Computed values

According to r²SCAN+SOC, Ir4CuAlGa2 (Amm2, #38) (remark: doubtful: it includes the strain energy of another functional's geometry) has a formation energy referenced to the I4/mmm phases of Ir4CuGa3 and Ir4CuAl3 of 2.788 meV atom⁻¹.